a-In-Ga-O (cation ratio In:Ga = 2:1), O atom (bonded to 4 In; 2.97 Å from the defect) at an O vacancy (charge 0; the missing O was bonded to 4 In; nearest metals In at 1.8 Å, In at 2.1 Å, In at 2.3 Å, In at 2.7 Å and Ga at 3.7 Å) by DFT (r2SCAN) (remark: such values missed their lab check; a learned potential made the glass) → oxygen-17 quadrupolar coupling C_Q -3.75 MHz, asymmetry parameter of the nuclear quadrupole interaction 0.43
rearranged form of fluorinated α-Al2O3(1-102), with terminal F and bridging F, after adsorbing 6.6 HF per nm², in-plane supercell area: 1.22 nm2 by r2SCAN+rVV10 (remark: a rebuilt layer, which a real surface needn't reach; from a provisional projection) → ICOHP before modification, averaged over the intact back bonds between Al and lifted surface O bound to 2 added H -5.44 eV, mean ICOHP per surviving O–Al back bond on the modified surface (lifted surface O bonded to 2 of the added H atoms) -5.13 eV
vanadium aluminum carbide (P6_3/mmc), migration of the osmium interstitial by DFT (r2SCAN) (remark: not checked against measurements) → in-plane migration barrier, (001) plane 0.66 eV, upper bound on the migration barrier for three-dimensional diffusion 6.13 eV, dissolution energy of Os at the rate-limiting saddle point (reference: bulk osmium) 4.04 eV
alpha-quartz germania (P3_121), (Vac_Ge + H_i) complex, charge -3, atom: O with 1 H at 1.06 Å and 1 Ge at 1.72 Å, 1.1 Å from the defect by DFT (r2SCAN) → ground-state partial charge on oxygen from Bader analysis -1.27 e, O Bader charge variation ΔQ with respect to the perfect lattice -0.01 e
bare β-Si3N4(0001), F atom (in F4Mo; bonded to Mo; F-Mo 1.82 Å) of reacted MoF6 (split into F3Mo (on N) and 3 × F (on Si)), coverage 0.67 per nm² by r2SCAN on r2SCAN+rVV10 geometries (remark: the surface is metastable, as it has a lower form; other products may be lower) → initial-state Bader charge of F (no core hole) -0.54 e
acid hydrolysis of the Si–O bond in SiF3-OTi(OH)3 (titanium silicate cluster model) with H3O⁺ in aqueous solution, extra explicit waters: 3, etchant: 1 M, mechanism: associative by r2SCAN-D4/SMD//B3LYP-D4 (remark: this method missed its lab check; the change with temperature is unreliable; the metal has fewer neighbors than in many solids, so may react far more easily than its film; the metal may hold too few waters; forms with a further bridge, which can be much lower, were left out) → per-bond log10 TST rate (rate in s⁻¹) for 1 M etchant at T = 80 °C 5.5, per-bond log10 TST rate (rate in s⁻¹) for 1 M etchant at T = 160 °C 5.0
amorphous SiO2 with 4.1 OH per nm², reaction O-H* + O-Al(acac)2* → (O)2Al(acac)* + Hacac (later ligand exchange; following O-H* + Al(acac)3 → O-Al(acac)2* + Hacac; the grafted Al is bonded to one O of the surface), 1.45 nm² cell by HSE06-D3(BJ)//r2SCAN+rVV10 (remark: not checked against measurements; one patch of a glass that a learned potential made) → reaction energy, separated-product limit, at the best site found 1.69 eV
perovskite-type SrZrO3 in which gallium replaces 1 of the zirconium atoms and fluorine replaces 1 of the oxygen atoms in 8 formula units, lowest-energy configuration found, zero stress, space group P1, pseudocubic axes a ≤ b ≤ c, single-domain response at 0 K and constant strain by r2SCAN+rVV10 with PBEsol's Born charges and ε∞ (remark: this method missed its lab check; the cell is polar, so this may be a frozen ferroelectric's response) → minimum principal static relative permittivity 26.8, intermediate principal static relative permittivity 29.1, largest principal component of the total (electronic + ionic) static dielectric tensor 37.5